Simulation summary

| crystal | space group | system | functional | remark | result |
|---|---|---|---|---|---|
| La2Cd4Zn2GaSn | C222 | lattice fixed to that of La2Au4Zn2GaSn | r²SCAN | - | mean density of states in a window of roughly ±0.2 eV centred on E_F 0.333 states/eV per atom |
| MgCd3Te4 | Pmm2 | - | GGA-PBEsol | - | lowest optical phonon frequency at Γ (imaginary shown as negative) 32.49 cm^-1 |
| CsRbCaBrI3 | Imm2 | - | HSE | - | calculated minimum vertical band gap 4.903 eV |
| Hg4SSeTe2 | Amm2 | - | DFT-LDA | - | atomic volume 30 Å^3/atom |
| Mg2CdHgTe4 | P3m1 | -1% (0001) biaxial strain | SevenNet-l3i5+D3(BJ) (machine-learned potential) | - | lowest optical phonon frequency at Γ (imaginary shown as negative) 17.16 cm^-1 |
| Rb3Bi3Te2SSe3 | Cm | - | GGA-PBEsol | - | highest phonon frequency at q = 0 for the cell used in the calculation 192.3 cm^-1 |
| Fe2Ni2Al | R-3m | - | r²SCAN | - | magnetic moment 1.3 Bohr magnetons per atom |
| MgNi2Al | P4/mmm | ε_[110] = +2.25%, uniaxial | r²SCAN | - | lowest optical phonon frequency at Γ (imaginary shown as negative) 168.3 cm^-1 |
| MgZn3S3Te | Amm2 | - | PET-MAD-S 1.6 (machine-learned potential) | - | Debye temperature from elastic constants 303.5 K |
| La4Cu2O | I4/mmm | - | GGA-PBEsol | - | calculated E_g 0.0 eV |
| Pt5InAl4 | P4/mmm | lattice fixed to that of Rh5InAl4 | DFT-LDA | - | mean density of states in a window of roughly ±0.2 eV centred on E_F 0.303 states/eV per atom |
| CaFeS2O8 | C2/m | - | r²SCAN | doubtful | orientationally averaged effective hole mass (harmonic average) 8.285 m0 |